First-principles data

DFT-PBE run on SnGe2SeTe2 [P3m1] finished: isotropic shear modulus μ (Hill approximation) = 22.24 GPa, E_Hill = 54.45 GPa, C11 = 82.28 GPa, C12 = 19.29 GPa, C13 = 19.71 GPa
MACE-MPA-0 (machine-learned potential) run on CoCuAl [P3m1] finished: isotropic shear modulus μ (Hill approximation) = 55.93 GPa, E_Hill = 147.7 GPa, C11 = 213.9 GPa, C12 = 94.50 GPa, C13 = 90.00 GPa, C33 = 259.7 GPa
MACE-MPA-0 (machine-learned potential) run on Y2Sc2AlInN6 [P2/m] finished: isotropic shear modulus μ (Hill approximation) = 108.0 GPa, E_Hill = 270.2 GPa, ω_max(Γ) of the simulation cell = 628.0 cm⁻¹, ν (Hill average) = 0.252, isotropic aggregate VP = 7.694 km/s, polycrystalline transverse sound velocity = 4.433 km/s
PET-OMat-S (machine-learned potential) run on MgCd2ZnS4 [I-4] finished: isotropic shear modulus μ (Hill approximation) = 21.55 GPa, E_Hill = 57.38 GPa, C11 = 74.13 GPa, C12 = 48.53 GPa, C13 = 48.04 GPa, C33 = 73.74 GPa
DFT-PBEsol run on Al2AsSb [P3m1] finished: isotropic shear modulus μ (Hill approximation) = 31.93 GPa, E_Hill = 81.50 GPa, C11 = 107.1 GPa, C12 = 41.24 GPa, C13 = 31.03 GPa
PET-OMat-S (machine-learned potential) run on MgHgSeTe [R3m] finished: isotropic shear modulus μ (Hill approximation) = 13.92 GPa, E_Hill = 37.17 GPa, C11 = 63.04 GPa, C12 = 30.46 GPa, C13 = 23.28 GPa, C33 = 59.22 GPa
PET-MAD-S 1.6+D3(BJ) (machine-learned potential) run on CsRbSnCl6 [F-43m] finished: isotropic shear modulus μ (Hill approximation) = 8.67 GPa, E_Hill = 21.76 GPa, ω_max(Γ) of the simulation cell = 301.6 cm⁻¹, alloy formation enthalpy from the Fm-3m parent compounds Rb2SnCl6 and Cs2SnCl6 = 2.772 meV atom⁻¹, ν (Hill average) = 0.255, isotropic aggregate VP = 2.760 km/s
DFT-PBE run on InAl3Sb4 [Pmm2] finished: isotropic shear modulus μ (Hill approximation) = 26.29 GPa, E_Hill = 66.28 GPa, ν (Hill average) = 0.261, HV (empirical estimate) = 3.969 GPa, isotropic aggregate VP = 4.258 km/s, polycrystalline transverse sound velocity = 2.423 km/s
MACE-MPA-0+D3(BJ) (machine-learned potential) run on SnSiO4 [C222_1] finished: isotropic shear modulus μ (Hill approximation) = 13.52 GPa, E_Hill = 27.39 GPa
SevenNet-l3i5 (machine-learned potential) run on Sc4AlGa3O12 [R3] finished: isotropic shear modulus μ (Hill approximation) = 79.64 GPa, E_Hill = 208.9 GPa, ω_max(Γ) of the simulation cell = 677.2 cm⁻¹, alloy formation enthalpy from the R32 parent compounds ScAlO3 and ScGaO3 = 0.032 meV atom⁻¹
PET-OMAD-S (machine-learned potential) run on TaNb2W3C5 [Cm] finished: isotropic shear modulus μ (Hill approximation) = 163.0 GPa, E_Hill = 415.8 GPa, ω_max(Γ) of the simulation cell = 728.0 cm⁻¹, alloy formation enthalpy from the Cm parent compounds Nb3W3C5 and Ta3W3C5 = 0.744 meV atom⁻¹, ν (Hill average) = 0.276, isotropic aggregate VP = 6.322 km/s
DFT-PBE run on α-AlF3 finished: isotropic shear modulus μ (Hill approximation) = 57.24 GPa, E_Hill = 112.9 GPa, C11 = 103.8 GPa, C12 = -39.22 GPa, C13 = 22.66 GPa, C33 = 155.5 GPa